Calculated properties

1. TiMo₃Ru₄ in #65: PET-OMat-S (machine-learned potential) shear modulus (Hill average) 111.8 GPa, Young's modulus (Hill average) 292.1 GPa